crystal & symmetry & functional & result \\
\hline
Cr2GeO5 & P-1, No. 2 & r²SCAN+U+rVV10 & magnetic moment 0.00 μ_B/atom \\
MnZrGeN3 & Pc, No. 7 & DFT (r2SCAN) & ΔH_f -0.84 eV per atom \\